We ran r2SCAN+rVV10 on Na2OsBr6 (space group P21/c) and found that its energy above hull is 7 meV/atom, its cohesive energy is 3.11 eV/atom, its density is 4.94 g/cm³ and its formation energy with spin-orbit coupling is -0.921 eV/atom.
When YAu8 (space group I4/mmm) is calculated with DFT (r2SCAN), the reflectance (450 nm) is 39 %, the reflectance (550 nm) is 68 %, the reflectance (633 nm) is 76 % and the reflectance (650 nm) is 76 %.
When Au4PtMg2 (space group I4/mmm) is calculated with DFT (r2SCAN), the permittivity at 633 nm (ε1) is -11 and the permittivity at 633 nm (ε2) is 19.
We ran DFT (r2SCAN) on Na2SHBr (space group P2_1/m) and found that its energy above hull is 5 meV/atom, its cohesive energy is 2.96 eV/atom and its density is 2.54 g/cm³.